Calculated properties

Q: What does r²SCAN+SOC give for a neutral Ir vacancy (VIr) (site 2 of 2) in Ir₂Ni [Pnma, No. 62] (24-atom supercell, Ir-rich conditions) (remark: doubtful: it includes the strain energy of another functional's geometry)?
A: The formation enthalpy is 1.5 eV.

Task: estimate the GGA-PBEsol result for Fe₄ZnGa(010) [C2/m, No. 12] (thickness t = 6.0 Å).
Answer: density of states within about 0.2 eV of the Fermi energy 0.778 states/eV per atom, spin polarisation in the vicinity of the Fermi level -28.17 % and max. atomic spin moment ms 2.522 Bohr magnetons

Q: What does OFR2 give for Zr₅AgSn₃ [P6₃/mcm, No. 193]?
A: The density of states within about 0.4 eV of the Fermi energy is 0.738 states/eV per atom.

Q: What does HSE give for Rh substituting for Pt (RhPt) (next to 10 Pt and 2 Ru) in RuPt₈ [I4/mmm, No. 139] (substituted fraction x = 1/24)?
A: The density of states within about 0.4 eV of the Fermi energy is 1.079 states/eV per atom.